DFT results

Crystal & Case & Theory & Remark & Result \\
\hline
(101) surface of α-cristobalite SiO$_{2}$ with a single-silanol density of 4.9 nm⁻² & etch step (*O)3SiF + HF(g) + iPrOH(g) → (*O)2SiF2 + *OH + CH3(CH(CH3)(OH))(g) (HF breaking the Si-O back bond, with iPrOH as the proton's relay), 1.63 nm² cell & rev-vdW-DF2//r²SCAN+rVV10 & not checked against measurements; a better way to the gas may need less & desorption energy E$_{des}$ of the volatile product 0.70 eV \\
Cl-covered Si(001)-2×1 & reaction PH3(g) + Cl* → PH2* + HCl(g) (exchange with a surface group; the two bonds swap partners) at a surface Si atom, 2.36 nm² cell & ωB97M-V//r²SCAN+rVV10 with a CCSD(T) cluster correction & not checked against measurements; includes a rearrangement after desorption & desorption energy of the gas-phase product -0.29 eV \\
(100)-oriented Si$_{0.5}$Ge$_{0.5}$ with a 2×1 surface whose dimer atoms each carry one Cl & etch step (*Ge)SiCl3 + *Ge-Cl → *Ge-*Ge + SiCl4(g), where the two that stay were already bonded before the step (SiCl4 leaving, with a neighbour's Cl; once the site has reacted with 2 HCl), at the Si that starts bonded to Cl at 2.03, Cl at 2.03, Cl at 2.04 and Ge at 2.43 Å, whose 2.43 Å bond breaks, 1.22 nm² cell & r²SCAN+rVV10 & this method missed its lab check on desorption; a better way to the gas may need less; includes the strain of a crowded layer; may include the relief of strain in an etched pit; one random arrangement of the alloy & desorption energy E$_{des}$ of the volatile product 0.51 eV \\